DFT results

| Crystal | Case | Theory | Result |
|---|---|---|---|
| α-cristobalite SiO2(101) with 4.9 single silanols per nm² | etch step (*O)3Si(OH) + HF(g) → (*O)2SiF(OH) + *OH (HF breaking the Si-O back bond), 1.63 nm² cell | r2SCAN+rVV10 | bond distance of the new Si–F bond in the final state 1.59 Å; bond distance of the new O–H bond in the final state 0.96 Å |
| β-Si3N4(0001) with 6.0 NH2 and 6.0 NH per nm² | etch step (*N)2(*NH)Si(NH2) + HF(g) + HF(g) → (*N)(*NH)SiF(NH2) + *NH + HF(g) (HF breaking the Si-N back bond (to *N), with a second HF as the proton's relay), 1.50 nm² cell | r2SCAN+rVV10 | bond distance of the new Si–F bond in the final state 1.64 Å; bond distance of the new N–H bond in the final state 1.00 Å |